Rb2K2PtH4 in I4/mmm by hybrid DFT (HSE06) → calculated Eg 1.8 eV
RaBe2SeBr4 in P-421m by r2SCAN+rVV10 → volume 27 Å³/atom
ZnCrO4 in Fd-3m by DFT (r2SCAN) → mass density 4.27 g/cc, cohesive energy 4.39 eV atom⁻¹
SrLaNI2 in C2/m by hybrid DFT (HSE06) → calculated minimum direct energy gap 3.03 eV
CsNp2O7 in P4mm by DFT (r2SCAN) → maximum local magnetic moment 0.98 μ_B, magnetization 0.00 T, energy of the lowest non-ferromagnetic order relative to the ferromagnetic state -21 meV per magnetic atom
SiH3(NH2) in Cmc21 by r2SCAN+D4 → formation energy -0.2 eV atom⁻¹
L10 PdZn in P4/mmm by DFT (r2SCAN) → rigidity modulus 61 GPa, Young modulus 162 GPa
layered LiRhO2 by DFT (r2SCAN) → mass density 6.27 g/cc, formation energy with respect to competing phases -15 meV atom⁻¹, cohesive energy 4.60 eV atom⁻¹
HgAu2S2 in C2/c by r2SCAN+rVV10 → formation energy -0.1 eV atom⁻¹
RuB2 in Pmmn by DFT-PBE → net spin moment 0.0 μ_B/atom
Ac3Te2I5 in P21/m by r2SCAN+D4 → volume 43 Å³/atom
Sr2CaCd in P-4m2 by DFT (r2SCAN) → calculated Eg 0.0 eV
full-Heusler Co2TiGe by DFT (r2SCAN) → volume increase of the magnetic state relative to the nonmagnetic state 2.10 %, ΣM 0.40 %
α-CdUO4 by DFT (r2SCAN) → incompressibility 169 GPa
Mg3Hg2Se5 in I-4m2 by HSEsol → net spin moment 0.0 μ_B/atom
LuBiWO6 in P-1 by hybrid DFT (HSE06) → volume 13 Å³/atom
Ge3N4 in P-3m1 by DFT (r2SCAN) → volume 11 Å³/atom
Cu3FeS4 in P3m1 by DFT-PBE → maximum local magnetic moment 2.89 μ_B, magnetization 0.00 T, absolute spin polarisation at the Fermi level 0.0 %, energy of the lowest non-ferromagnetic order relative to the ferromagnetic state -183 meV per magnetic atom
Cs2NbSCl5 in I4mm by r2SCANh → net spin moment 0.0 μ_B/atom
RbLu2ScO5 in P3m1 by hybrid DFT (HSE06) → calculated Eg 4.6 eV
Li2FeO3 in Cc by hybrid DFT (HSE06) → maximum local magnetic moment 3.22 μ_B, magnetization 0.00 T, energy of the lowest non-ferromagnetic order relative to the ferromagnetic state -15 meV per magnetic atom
RbLiBr2 in Cmcm by DFT (r2SCAN) → formation energy -1.9 eV atom⁻¹
Sc2Se2S in Pmmm by hybrid DFT (HSE06) → volume 24 Å³/atom
FeNbBr6 in C2 by r2SCAN+U → mass density 4.19 g/cc, formation energy with respect to competing phases 25 meV atom⁻¹